Compound  Space group  Case  Functional  Remark  Result
a 6-atom Mg cluster on monolayer 1T-PtSe2  -  unreacted with the surface  HSE06+D3(BJ)//r2SCAN+rVV10  the same calculation in r2SCAN+rVV10 missed its lab check; a larger cell may hold a lower, longer shape; rests on an intact structure that is metastable against reacting with the surface; the flat form isn't level  total energy difference, heaped or upright configuration minus flat-lying configuration -0.17 eV
IrAl  Pm-3m  Ni_Ir center  r²SCAN  -  Bader charge on Ni -1.05 e; μ(Ni) 0.36 μB; relaxation volume -2.7 Å^3; shortest Ni-Al interatomic distance 2.52 Å; shortest Ni-Ir interatomic distance 3.01 Å
bare Pd(111) surface  -  ordered monolayer of the carboxylic acid C11H5F17O2 (R-COOH → RCOO* + ½ H2, R = 1H,1H,2H,2H-perfluorodecyl)  rev-vdW-DF2  this kind of calculation missed its lab check; r2SCAN+rVV10's magnetism here may be an artefact; at one density or more, without spin, though the layer may be magnetic  most favourable monolayer density in terms of energy per molecule (of 2.54, 3.05 and 3.81) 3.05 molecules/nm²
an extra Ca atom in amorphous TiO2  -  Fermi level at mid-gap  PBEsol on r2SCAN geometries  not checked against measurements; a learned potential made the glass  stable charge state q 2 e
Ta2AlC  P6_3/mmc  migration of the Mg interstitial  optB86b-vdW on r2SCAN geometries  not checked against measurements  in-plane migration barrier, (001) plane 0.44 eV; upper bound on the barrier to 3D long-range migration, E_m 8.46 eV; dissolution energy of Mg at the rate-limiting saddle point (reference: bulk magnesium) 3.34 eV
excess Ir atom dissolved in porous OSG (SiCOH) at two methyl groups per three Si  -  defect charge -1, E_F at mid-gap, mean over cells (lowest-energy site in each)  PBEsol on r2SCAN geometries  not checked against measurements; the glass is a bond-switching model  insertion energy relative to bulk Ir 4.98 eV; solution energy with a gas-phase Ir atom as reference -3.39 eV
amorphous oxide with a metal composition of In:Ga:Zn = 1:3:6  -  Zn atom (bonded to 4 O; 3.85 Å from the defect) at interstitial H (charge +1; as a hydroxyl; nearest metals Zn at 2.5 Å, Zn at 2.5 Å, Zn at 2.6 Å, Ga at 3.1 Å and In at 3.6 Å)  r²SCAN  such values missed their lab check; a learned potential made the glass; includes a lasting rearrangement of the glass  ⁶⁷Zn quadrupole coupling constant (C_Q) 21.6 MHz; asymmetry parameter η of the electric field gradient tensor 0.05
tantalum carbide (TaC)  Fm-3m  -  PBEsol + non-self-consistent spin-orbit coupling on rescaled r2SCAN geometries  not checked against measurements  area-normalized bulk ballistic conductance G_bal/A along [011] at room temperature 1.08 ×10¹⁵ S/m²
H interstitial in the interfacial region of amorphous SiO2 on the (-201) surface of β-Ga2O3  -  5.2 Å into the β-Ga2O3 from interface 2, bonded to 1 O at charge +1, bonded to 2 Ga at charge -1  r²SCAN  one site in one model; shallow levels aren't counted; its depth differs with its charge  stable charge across the gap of β-Ga2O3 1 e
Al on Si's site near the interface of nitrided SiO2 on the polar faces of 4H-SiC  -  d = 5.8 Å into 4H-SiC, interface 1, 4H-SiC (0001) (Si face)/nitrided SiO2  HISS  one site in one model; shallow levels aren't counted  most stable defect charge state at the valence-band edge of 4H-SiC 0.00 e; stable defect charge in the n-type limit (E_F = E_CBM) of 4H-SiC -1 e
amorphous Ga-Zn-O with Ga:Zn = 1:5  -  O atom (bonded to 4 Zn; 3.07 Å from the defect) at interstitial H (charge -1; as H on metal; nearest metals Zn at 1.7 Å, Zn at 1.8 Å, Zn at 2.8 Å, Zn at 3.3 Å and Zn at 3.4 Å)  r²SCAN  not checked against measurements; a learned potential made the glass; usually not the lowest form at this charge; without the cell's charged background, about 0.2 eV higher per unit of positive charge; with the core hole its sign may differ  initial-state contribution to the O 1s binding energy shift from the average over O atoms in the defect-free film -0.42 eV; change in the atom's initial-state O 1s binding energy on introducing the defect 0.03 eV
the reaction 5 Ti(CH3CH(CH3)O)4(g) + 3 SiH3N(CH3)2(g) → Ti5Si3(s) + 20 CH3C(CH3)O(g) + 3 CH3NCH2(g) + 16 H2(g)  -  -  RPBE//rev-vdW-DF2  this method missed its lab check, putting depositions too far uphill  ZPE-uncorrected reaction energy (electronic energies only) 27.31 eV; thermodynamic driving force as ΔG of reaction at 200 °C, each gas at 1 bar 0.92 eV; thermodynamic driving force as ΔG of reaction at 300 °C, each gas at 1 bar -3.70 eV; thermodynamic driving force as ΔG of reaction at 400 °C, each gas at 1 bar -8.33 eV
gas-phase reaction AlBr3(py) → AlBr3 + pyridine  -  py: pyridine  a collision-limit estimate on ωB97M(2)//PBE0-D3(BJ)  not checked against measurements  upper limit of log10 k∞ (k∞ in s⁻¹) at 200 °C 0.1
gaseous Co(CF3)(CO)4⁺  -  cation of: tetracarbonyl(trifluoromethyl)cobalt  ωB97M-V//ωB97X-D3(BJ)  -  lowest-energy spin multiplicity 2
a free-standing (101) film of 8 cation layers cut from polar orthorhombic (Pca21) Hf0.5Zr0.5O2  -  polar axis c, Hf and Zr in alternate planes, with 1 × (O replaced by N on the positive face and H⁺ added on the negative face) per 37 Å² cell  HSE06 on r2SCAN+rVV10 geometries  not checked against measurements; sensitive to the arrangement of H; the k-mesh can miss a band edge  bulk-referenced electron affinity (positive polarization face) 1.88 eV
Al(CH3)F adsorbed on Al-terminated Ni2Al3(10-11)  -  -  RPBE//rev-vdW-DF2  the same calculation in rev-vdW-DF2 missed its lab check  formation energy ΔE_f with respect to solid aluminum and gaseous CH4, HF and H2 -1.41 eV